amorphous InGaZnO4 (cooled at 270 K/ps), Zn atom (bonded to 4 O; 2.55 Å from the defect) at interstitial H (charge -1; as a hydroxyl; nearest metals Zn at 2.5 Å, Ga at 2.6 Å, Zn at 2.6 Å, Ga at 2.8 Å and In at 2.8 Å) / r²SCAN (remark: such values missed their lab check; a learned potential made the glass; it may ionize in a larger cell; metals trap two of the electrons, and in HSE06 such forms are almost never as stable as charge +1) / ⁶⁷Zn C_Q -14.5 MHz / quadrupolar asymmetry parameter ηQ 0.26
OH-terminated α-cristobalite SiO₂(101) with 4.9 single Si-OH groups per nm², band of the symmetric C-H stretch of CH2 bonded to C and Si (one mode per cell) at the reacting site after the step O-H* + Si(nPr)(OMe)3 → O-Si(nPr)(OMe)2* + MeOH, 1.6 nm² cell / rev-vdW-DF2 (remark: the product may have lower forms) / average bond length for the stretching mode 1.107 Å
amorphous HfO₂ with 6.7 OH per 100 Å² of surface, reaction [C2H3O2]* + Hf(MeCp)2Me(OMe) → Me* + [C2H3O2]Hf(MeCp)2(OMe)* (Hf(MeCp)2Me(OMe) = methoxo(methyl)bis(methylcyclopentadienyl)hafnium) at a full inhibitor layer of acetic acid (bound by AcOH + OH* → C2H3O2* + H2O; 6.7 per nm²), less one molecule per cell,, 1.19 nm² cell, gas at 10 Pa / transition-state theory on optB88-vdW//r2SCAN+rVV10 (remark: not checked against measurements; one patch of a glass that a learned potential made; the product can fall back, so it assumes a further step that takes 1 s; with estimated vibrations) / common logarithm of the net per-site reaction rate in s⁻¹ at 150 °C, competition from other reactions ignored -21.3 / common logarithm of the net per-site reaction rate in s⁻¹ at 250 °C, competition from other reactions ignored -20.5 / common logarithm of the net per-site reaction rate in s⁻¹ at 350 °C, competition from other reactions ignored -20.0
H-passivated Si(100)-2×1 surface made up of H–Si–Si–H dimers, band of the antisymmetric Mo-O stretch of O bonded to Mo (one mode per cell) at the reacting site after the step Si-H* + MoO2Cl2 → Si-MoO2Cl* + HCl, 1.2 nm² cell / GGA-PBEsol (remark: the product may have lower forms) / average bond length for the stretching mode 1.690 Å
O_i at the asymmetric 77° GB (9 5̄ 4̄ 3̄)/(3̄ 8 5̄ 7̄), hcp Ru, site ranked 85 of 116 from the most stable by a learned potential, 1.09 solute atoms per nm² / RPBE (remark: not checked against measurements; may depend on the cell's size) / ΔE_seg (reference: solute at its most stable site in bulk Ru, negative = favourable) -0.39 eV
amorphous Si₃N₄ surface with 4.3 NH₂ nm⁻² and 4.3 NH nm⁻², HfCl4 adsorbed on a full inhibitor layer of HCOOH (bound by HCOOH + NH2* → CHO2* + NH3; 4.3 per nm²), less one molecule per cell,, 1.16 nm² cell, gas at 10 Pa / transition-state theory on rev-vdW-DF2//r2SCAN+rVV10 (remark: not checked against measurements; one patch of a glass that a learned potential made; the slab has a lower form; with estimated vibrations) / log10 of the equilibrium fractional coverage by the intact molecule at 250 °C, ignoring reactions -1.1